When Ti4Sn2CO (space group P-3m1) is calculated with r2SCAN, the mean Bader effective charge QB of Ti is 1.37 e, the mean Bader effective charge QB of Sn is -0.92 e, the mean Bader effective charge QB of C is -2.12 e and the mean Bader effective charge QB of O is -1.54 e.
When TeI4 (space group P-1) is calculated with r2SCAN+rVV10, the mean Bader effective charge QB of Te is 0.87 e and the mean Bader effective charge QB of I is -0.22 e.
We ran r2SCAN on UCoB4 (space group Pbam) and found that its mean Bader effective charge QB of U is 1.71 e, its mean Bader effective charge QB of Co is 0.34 e and its mean Bader effective charge QB of B is -0.51 e.
We ran r2SCAN on SrCaAgGe (space group F-43m) and found that its mean Bader effective charge QB of Sr is 1.31 e, its mean Bader effective charge QB of Ca is 1.36 e, its mean Bader effective charge QB of Ag is -0.93 e and its mean Bader effective charge QB of Ge is -1.73 e.
We ran r2SCAN on Y5Ni2Si (space group I4/mcm) and found that its mean Bader effective charge QB of Y is 1.33 e, its mean Bader effective charge QB of Ni is -2.01 e and its mean Bader effective charge QB of Si is -2.48 e.
When C15H12N10O2 (space group P-1) is calculated with r2SCAN+rVV10, the mean Bader effective charge QB of C is 0.70 e, the mean Bader effective charge QB of H is 0.23 e, the mean Bader effective charge QB of O is -1.25 e and the mean Bader effective charge QB of N is -1.08 e.
When SrIrZnGa2 (space group P4/mmm) is calculated with r2SCAN, the mean Bader effective charge QB of Sr is 1.33 e, the mean Bader effective charge QB of Ir is -1.51 e, the mean Bader effective charge QB of Zn is 0.07 e and the mean Bader effective charge QB of Ga is 0.06 e.
When Hf3AsP2 (space group P63/mmc) is calculated with r2SCAN, the mean Bader effective charge QB of Hf is 1.75 e, the mean Bader effective charge QB of As is -1.54 e and the mean Bader effective charge QB of P is -1.85 e.
We ran r2SCAN on InSn3 (space group Immm) and found that its mean Bader effective charge QB of In is 0.14 e and its mean Bader effective charge QB of Sn is -0.05 e.
We ran r2SCAN on La2InSn5 (space group Pbam) and found that its mean Bader effective charge QB of La is 1.33 e, its mean Bader effective charge QB of In is -0.21 e and its mean Bader effective charge QB of Sn is -0.49 e.
We ran r2SCAN+rVV10 on K2ZnSe2 (space group Ibam) and found that its mean Bader effective charge QB of K is 0.80 e, its mean Bader effective charge QB of Zn is 0.75 e and its mean Bader effective charge QB of Se is -1.17 e.
We ran r2SCAN+rVV10 on C10H12AgF4N2NbO3 (space group Cmme) and found that its mean Bader effective charge QB of F is -0.72 e.
When L12 TiPd3 is calculated with r2SCAN, the mean Bader effective charge QB of Ti is 1.58 e and the mean Bader effective charge QB of Pd is -0.53 e.
We ran r2SCAN on YPd8 (space group I4/mmm) and found that its mean Bader effective charge QB of Y is 1.74 e and its mean Bader effective charge QB of Pd is -0.22 e.
When Cu6Zn5Ge (space group P2/m) is calculated with r2SCAN, the mean Bader effective charge QB of Cu is -0.12 e, the mean Bader effective charge QB of Zn is 0.18 e and the mean Bader effective charge QB of Ge is -0.21 e.
When RbAgPuCl5 (space group C2/c) is calculated with r2SCAN+U, the mean Bader effective charge QB of Rb is 0.89 e, the mean Bader effective charge QB of Ag is 0.61 e, the mean Bader effective charge QB of Pu is 2.07 e and the mean Bader effective charge QB of Cl is -0.71 e.
We ran r2SCAN on La2CuGa3 (space group Fmmm) and found that its mean Bader effective charge QB of La is 1.48 e, its mean Bader effective charge QB of Cu is -0.61 e and its mean Bader effective charge QB of Ga is -0.78 e.
When RbAgCrTe3 (space group P21/m) is calculated with r2SCAN+rVV10, the mean Bader effective charge QB of Rb is 0.78 e, the mean Bader effective charge QB of Ag is 0.08 e, the mean Bader effective charge QB of Cr is 1.01 e and the mean Bader effective charge QB of Te is -0.62 e.
When CaIr3Ga4 (space group P4/mmm) is calculated with r2SCAN, the mean Bader effective charge QB of Ca is 1.46 e, the mean Bader effective charge QB of Ir is -1.31 e and the mean Bader effective charge QB of Ga is 0.62 e.
We ran r2SCAN on Cs2CeF6 (space group P-3m1) and found that its mean Bader effective charge QB of Cs is 0.93 e, its mean Bader effective charge QB of Ce is 2.60 e and its mean Bader effective charge QB of F is -0.74 e.
When Ba2Cu2Ga (space group Immm) is calculated with r2SCAN, the mean Bader effective charge QB of Ba is 1.08 e, the mean Bader effective charge QB of Cu is -0.76 e and the mean Bader effective charge QB of Ga is -0.65 e.
We ran r2SCAN+U on FrCe2Br8 (space group P-1) and found that its mean Bader effective charge QB of Fr is 0.90 e, its mean Bader effective charge QB of Ce is 2.07 e and its mean Bader effective charge QB of Br is -0.63 e.
We ran r2SCAN on TmRh4Ge2 (space group Pnma) and found that its mean Bader effective charge QB of Tm is 1.69 e, its mean Bader effective charge QB of Rh is -0.57 e and its mean Bader effective charge QB of Ge is 0.30 e.
We ran r2SCAN on Ni4Rh (space group I4/mmm) and found that its mean Bader effective charge QB of Ni is 0.04 e and its mean Bader effective charge QB of Rh is -0.17 e.
We ran r2SCAN on Ti2Ni3Rh3 (space group Pmmm) and found that its mean Bader effective charge QB of Ti is 1.51 e, its mean Bader effective charge QB of Ni is -0.27 e and its mean Bader effective charge QB of Rh is -0.74 e.
When LaZnF5 (space group C2/c) is calculated with r2SCAN, the mean Bader effective charge QB of La is 2.39 e, the mean Bader effective charge QB of Zn is 1.54 e and the mean Bader effective charge QB of F is -0.78 e.
When Sc4Cr2Si3C3 (space group C2/c) is calculated with r2SCAN, the mean Bader effective charge QB of Sc is 1.62 e, the mean Bader effective charge QB of Cr is 1.04 e, the mean Bader effective charge QB of Si is -1.00 e and the mean Bader effective charge QB of C is -1.85 e.
We ran r2SCAN on YSc2Cu9 (space group R-3m) and found that its mean Bader effective charge QB of Y is 1.72 e, its mean Bader effective charge QB of Sc is 1.52 e and its mean Bader effective charge QB of Cu is -0.53 e.
We ran r2SCAN on Zr4AlSi (space group I422) and found that its mean Bader effective charge QB of Zr is 0.76 e, its mean Bader effective charge QB of Al is -0.87 e and its mean Bader effective charge QB of Si is -2.18 e.
When FePd9Au2 (space group P4/mmm) is calculated with r2SCAN, the mean Bader effective charge QB of Fe is 0.88 e, the mean Bader effective charge QB of Pd is -0.06 e and the mean Bader effective charge QB of Au is -0.17 e.
We ran r2SCAN+rVV10 on NaGaCl3 (space group P21/c) and found that its mean Bader effective charge QB of Na is 0.89 e, its mean Bader effective charge QB of Ga is 1.14 e and its mean Bader effective charge QB of Cl is -0.68 e.
When Ta3WMn2 (space group P4/mmm) is calculated with r2SCAN, the mean Bader effective charge QB of Ta is 0.73 e, the mean Bader effective charge QB of W is -0.78 e and the mean Bader effective charge QB of Mn is -0.70 e.